Calculated properties

detailed balance with unit sticking on optB88-vdW//rev-vdW-DF2 gives SiCl3I* on Co/Si-terminated CoSi(100) (remark: the same calculation in rev-vdW-DF2 missed its lab check on binding energies) a log10 of the desorption rate constant in s⁻¹ (200 °C) of 6.0, a log10 of the desorption rate constant in s⁻¹ (300 °C) of 7.8 and a log10 of the desorption rate constant in s⁻¹ (400 °C) of 9.0. r2SCAN gives a Cr-for-Sc substitution (Cr_Sc) in cubic ScAl3 (#221) (rich limits from the elemental reference phases or the onset of spontaneous vacancy formation, neglecting secondary compound phases) (remark: not checked against measurements) a solution energy (Al-rich, Cr from bulk Cr) of 0.02 eV and a solution energy (Sc-rich, Cr from bulk Cr) of 1.99 eV. ωB97M-V//r2SCAN+rVV10 predicts that the reaction Ru(EtCp)* + H2 → RuH* + EtCpH on β-Si3N4(0001) with 6.0 OH and 6.0 NH per nm², carrying the product of O-H* + Ru(EtCp)2 → O-Ru(EtCp)* + EtCpH (1.50 nm² cell) (remark: not checked against measurements; a structure isn't fully relaxed; the slab has a lower form) has a reaction energy (from the separated reactants to the separated products) of 3.29 eV and a desorption energy of the gaseous product of 2.98 eV. r2SCAN + T-matrix and Boltzmann transport predicts that a Nb-for-Al substitution (Nb_Al) in corundum (Al2O3) (defect charge +2, conc. 1E20 cm-3, w/o free-carrier scattering, directional avg.) (remark: this method missed its lab check on dopants that give free carriers; the defect's scattering is probably a little low; may not be converged in the phonon mesh) has a lattice thermal conductivity at 300 K (with only the defect's force-constant change) of 32.2 W/(m K). r2SCAN+rVV10 predicts that a Cl atom (in Cl3Hf; bonded to Hf; one of 3 alike) of the adsorbed product of the step O-H* + HfCl4 → O-HfCl3* + HCl on 4H-SiC(0001) with each outermost Si capped by one OH (surface coverage 1.02 nm⁻²) (remark: an idealized termination; the product may have lower forms) has a bond length Cl-Hf of 2.33 Å and a height above the adsorbate-free surface's top heavy atom of 2.8 Å. detailed balance with unit sticking on r2SCAN+rVV10//rev-vdW-DF2 gives Mo(N(CH3)2)4 adsorbed on Mo/N-terminated β-Mo2N(001) (remark: the same calculation in rev-vdW-DF2 missed its lab check on binding energies; may include the slab's own magnetism) a log10 of the desorption rate constant in s⁻¹ (200 °C) of -28.5, a log10 of the desorption rate constant in s⁻¹ (300 °C) of -19.6 and a log10 of the desorption rate constant in s⁻¹ (400 °C) of -13.4. ωB97M-V/C-PCM//B3LYP-D4 predicts that the Zr(OH)3(OZr(OH)3) → Zr(OH)3(OP(O)(OH)2) step in water (H3PO4 consumed, Zr(OH)4 produced) (undissociated solutes at 1 mol L⁻¹ in pure water, no explicit solvent molecules) (remark: checked against only a few measurements) has a Gibbs energy of reaction at 25 °C of -10.2 kJ/mol. r2SCAN-D4//ωB97X-D3(BJ) gives the gas-phase dissociative ionization e⁻ + Sn(O)Me2 → SnMe2 + O⁺ + 2 e⁻ (remark: not checked against measurements) a thermochemical threshold energy at 0 K of 17.49 eV. B3LYP-D4/C-PCM with no outer waters predicts that C2H2N3⁻(aq) (singlet; ligand, in any protonation state: 1,2,3-triazole) has a zero-point energy of 119.5 kJ/mol. r2SCAN+rVV10 gives an adatom of Ti on free-standing monolayer 1T-HfS2 (remark: a further charge may be stable) a most stable charge with Fermi level in mid gap of 1 e. rev-vdW-DF2//r2SCAN+rVV10 gives the reaction H2S(g) → SH* + H* (dissociative adsorption) at the two atoms of one dimer (bare Si and bare Si) on clean Si(001)-2×1 (2.36 nm² cell) (remark: not checked against measurements) an adsorption energy before reaction (negative if bound) of -0.93 eV and a reaction energy (from the separated reactants to the product) of -2.41 eV. transition-state theory on r2SCAN+rVV10 gives NH3 adsorbed on a full inhibitor layer of aniline (bound by aniline → C6H6N* + ½ H2; 1.9 per nm²) on clean Ru(0001) surface (1.57 nm² of surface per supercell) (remark: this method missed its lab check on layers' densities and losses) a Arrhenius activation energy of molecular desorption (250 °C) of 0.86 eV, a log10 of the prefactor of molecular desorption in s⁻¹ (250 °C) of 17.0, a log10 of the rate constant of molecular desorption in s⁻¹ (150 °C) of 6.7, a log10 of the rate constant of molecular desorption in s⁻¹ (250 °C) of 8.7, a log10 of the rate constant of molecular desorption in s⁻¹ (350 °C) of 10.0 and a log10 of the rate constant of molecular desorption in s⁻¹ (450 °C) of 10.9. r2SCAN predicts that an In atom (with a share of the trapped electrons; neighbours O at 2.17, 2.20, 2.25, 2.31 and 2.39 Å; nearest metal In at 3.14 Å; 1.89 Å from the defect) at an O vacancy (charge 0; the missing O was bonded to 2 In and 1 Zn; nearest metals In at 1.6 Å, In at 1.9 Å, Zn at 3.4 Å, Zn at 3.4 Å and Zn at 3.5 Å) in reduced-density amorphous InGaZnO4 (ρ = 5.53 g cm⁻³) (remark: not checked against measurements; a learned potential made the glass; with the core hole its sign may differ) has an initial-state In 1s binding-energy shift (relative to its element's mean in the defect-free film) of 0.57 eV and an initial-state In 1s binding-energy shift (relative to the same atom without the defect) of 0.76 eV. r2SCAN+rVV10 predicts that erbium-doped HfO2 in the polar Pca2_1 phase, Er on 6.25% of cation sites with compensating V_O on 1.56% of O sites ((111) layer biaxially strained by 0%, one Hf30Er2O63 quasirandom cell, no configurational averaging) has a mean Bader charge of Er of 2.20 e, a mean Bader charge of Hf of 2.73 e and a mean Bader charge of O of -1.37 e. r2SCAN on r2SCAN+rVV10 geometries predicts that an F atom (bonded to Ti of the surface; one of 2 alike) of reacted F2 (split into 2 × F (on Ti)) on clean (100) surface of TiN (surface coverage 0.86 nm⁻²) (remark: other products may be lower) has a Bader charge of F (ground state) of -0.67 e, a Bader charge of F (with the core hole, counting its charge) of 0.00 e and an adsorbate's gain of Bader electrons with the core hole (which overstates the charge transfer) of 0.36. PBE0-D3(BJ) gives the gas-phase reaction Bi(NMe2)3 → BiH(NMe2)2 + MeN=CH2 (remark: not checked against measurements) an activation enthalpy at 298 K (one step) of 189.1 kJ/mol and an activation entropy at 298 K and 1 bar (one step) of 3 J/(mol K). HSE06 gives Fe on Hf's site in monoclinic HfO2 (P21/c) (in its lowest form at each charge) (remark: the spin is unsure; the supercell may bias an open shell's anisotropy; not checked against measurements) a lowest principal value of the elastic dipole (positive if it expands the crystal) (charge 0) of -11.0 eV, a middle principal value of the elastic dipole (positive if it expands the crystal) (charge 0) of -3.9 eV and a highest principal value of the elastic dipole (positive if it expands the crystal) (charge 0) of 0.8 eV. r2SCAN+rVV10 gives wurtzite Al0.67Sc0.33N with B on 16.7% of the cation sites ((0001) film at +1% biaxial strain, one quasi-random Al24Sc16B8N48 cell) an effective coordination number of N of 2.7 and a mean bond length of N of 1.765 Å. B3LYP-D4/C-PCM gives the second transition state for Ge–O bond cleavage in Ge(OH)3-OGe(OH)3 (GeO2 cluster model) by H3PO4 in aqueous solution (3 further explicit waters, etchant at 1 mol/L, associative path; at this point: Ge-O breaks and H transfer) a Ge-O distance (bond to the leaving group) of 2.041 Å and a magnitude of the imaginary frequency of 770 cm-1. PBEsol predicts that orthorhombic Cu4Lu3Si4 (#71) (r2SCAN-relaxed structure, a < b < c) has a product ρλ of resistivity and mean free path (constant mean free path, along a) of 19.3 ×10⁻¹⁶ Ω m², a product ρλ of resistivity and mean free path (constant mean free path, along b) of 27.8 ×10⁻¹⁶ Ω m², a product ρλ of resistivity and mean free path (constant mean free path, along c) of 44.5 ×10⁻¹⁶ Ω m² and a product ρλ of resistivity and mean free path (constant mean free path, from the conductivity's mean over directions) of 27.2 ×10⁻¹⁶ Ω m². rev-vdW-DF2 predicts that C2(ads) → 2 C(ads) on NiSi(111) (Ni/Si termination) (remark: this method missed its lab check) has an activation barrier from the adsorbed reactant of 1.96 eV. ωB97M-V//r2SCAN+rVV10 gives BuSH adsorbed on hydroxylated monoclinic ZrO2(-111), with 4.5 bridging OH per nm² (intact molecule, surface coverage 0.75 nm^-2) (remark: not checked against measurements; at best metastable, as a reacted form is lower in r2SCAN+rVV10; a bond of the surface opens) an adsorption energy (negative if bound) of -1.06 eV. scalar-relativistic Hartree-Fock predicts that the nickel–silver neutral-atom pair in isolation (lowest electronic state found, unrestricted calculation) (remark: unlike r2SCAN's) has a net number of unpaired spins (0.45 Å apart) of 3, a net number of unpaired spins (1.3 Å apart) of 3, a net number of unpaired spins (1.4 Å apart) of 3, a net number of unpaired spins (1.5 Å apart) of 3, a net number of unpaired spins (1.6 Å apart) of 3 and a net number of unpaired spins (1.8 Å apart) of 3. ωB97M-V//ωB97X-D3(BJ) gives the gas-phase reaction MoCl5 + cyclo[OSiH2OSiH2OSiH2OSiH2] → Mo(OSiH2OSiH2OSiH2OSiH2Cl)Cl4 (second reactant: a molecular model of a siloxane ring of four Si; surface modeled: silica) a Eckart tunneling factor at the highest transition state (100 °C) of 1, a Eckart tunneling factor at the highest transition state (200 °C) of 1, a Eckart tunneling factor at the highest transition state (300 °C) of 1 and a Eckart tunneling factor at the highest transition state (400 °C) of 1.